intermetallic CoPt [Imm2, #44] / EAM (force field) / shear modulus (VRH average): 66.69 GPa / polycrystalline Young's modulus (Hill): 182.7 GPa [lab value: CoPt (phase not stated): Young's modulus = 196.13 GPa (tempered after quenching, partly ordered)]
PbGe3O8 [Cmmm, #65] / GGA-PBE / shear modulus (VRH average): 85.81 GPa / polycrystalline Young's modulus (Hill): 219.9 GPa
Sn2GeSiO8 [Cmm2, #35] / MACE-MPA-0 (machine-learned potential) / shear modulus (VRH average): 115.8 GPa / polycrystalline Young's modulus (Hill): 291.1 GPa
Ga3As2Sb [P3m1, #156] / GGA-PBE (remark: doubtful: the k-mesh, or the interpolation on it, may be too coarse) / shear modulus (VRH average): 30.28 GPa / polycrystalline Young's modulus (Hill): 76.83 GPa / elastic constant C11: 96.43 GPa / elastic constant C12: 41.82 GPa / Voigt-Reuss-Hill Poisson ratio ν_VRH: 0.269 / empirically predicted hardness H_V: 4.573 GPa
Sn2Zr4CN [P-3m1, #164] / PET-OMat-S (machine-learned potential) / shear modulus (VRH average): 70.64 GPa / polycrystalline Young's modulus (Hill): 179.2 GPa / elastic constant C11: 208.2 GPa / elastic constant C12: 88.88 GPa / elastic constant C13: 83.72 GPa / elastic constant C33: 234.4 GPa
ZrSi5Ge6 [Cm, #8] / SevenNet-l3i5 (machine-learned potential) / shear modulus (VRH average): 25.01 GPa / polycrystalline Young's modulus (Hill): 66.61 GPa / Voigt-Reuss-Hill Poisson ratio ν_VRH: 0.332 / longitudinal sound velocity v_l (polycrystalline): 4.822 km s⁻¹ / transverse sound velocity v_t of the polycrystalline aggregate: 2.421 km s⁻¹ / θ_D from the mean sound velocity: 290.1 K
magnesium cadmium oxide Mg3CdO4 [P2/m, #10], same cell size and shape as Mg3ZnO4 / GGA-PBE / shear modulus (VRH average): 110.3 GPa / polycrystalline Young's modulus (Hill): 281.1 GPa / Voigt-Reuss-Hill Poisson ratio ν_VRH: 0.274 / longitudinal sound velocity v_l (polycrystalline): 8.177 km s⁻¹ / transverse sound velocity v_t of the polycrystalline aggregate: 4.561 km s⁻¹
Pd2In3Al [Cmmm] / PET-OMat-S (machine-learned potential) / shear modulus (VRH average): 16.98 GPa / polycrystalline Young's modulus (Hill): 47.33 GPa / Voigt-Reuss-Hill Poisson ratio ν_VRH: 0.394 / longitudinal sound velocity v_l (polycrystalline): 3.581 km s⁻¹ / transverse sound velocity v_t of the polycrystalline aggregate: 1.498 km s⁻¹ / θ_D from the mean sound velocity: 181.8 K
Ge-II / SevenNet-l3i5 (machine-learned potential) / shear modulus (VRH average): 13.32 GPa / polycrystalline Young's modulus (Hill): 37.27 GPa / ΔE vs. the cubic diamond phase: 234.1 meV atom⁻¹ [lab value: Ge (Fd-3m): shear modulus = 53 GPa, Young's modulus = 131.9 GPa (298 K)]
Si5Ge3 [P-43m, #215] / SevenNet-0 (machine-learned potential) / shear modulus (VRH average): 35.93 GPa / polycrystalline Young's modulus (Hill): 93.51 GPa / elastic constant C11: 119.9 GPa / elastic constant C12: 57.69 GPa / elastic constant C44: 39.57 GPa / Voigt-Reuss-Hill Poisson ratio ν_VRH: 0.301
intermetallic WMoAl10 [P312, #149] / PET-MAD-S 1.6 (machine-learned potential) / shear modulus (VRH average): 88.42 GPa / polycrystalline Young's modulus (Hill): 215.4 GPa / elastic constant C11: 235.9 GPa / elastic constant C12: 79.42 GPa / elastic constant C13: 61.59 GPa / elastic constant C33: 270.8 GPa
TiSiO4 [I-4, #82] / MACE-MPA-0+D3(BJ) (machine-learned potential) / shear modulus (VRH average): 10.66 GPa / polycrystalline Young's modulus (Hill): 25.71 GPa / elastic constant C11: 46.18 GPa / elastic constant C12: -17.41 GPa / elastic constant C13: 9.13 GPa / elastic constant C33: 45.01 GPa